Computed values

RhMnNi2Se8 (C2/m) by vdW-DF2 (remark: not the ground state) -> density of states within about 0.4 eV of the Fermi level 0.472 states/eV per atom, spin polarisation near the Fermi level -12.46 %, largest spin moment on one atom 2.668 μB
GdCoPbSi2 (Ama2) by HISS -> density of states within about 0.4 eV of the Fermi level 0.257 states/eV per atom, spin polarisation near the Fermi level 0.69 %, largest spin moment on one atom 7.110 μB
Pb4Zn3Se7 (R3m), at 2 GPa by DFT (PBEsol) -> density of states within about 0.4 eV of the Fermi level 0.104 states/eV per atom
Sb3Ga3N5As (P3m1), at 1 GPa by DFT (LDA) -> density of states within about 0.4 eV of the Fermi level 0.221 states/eV per atom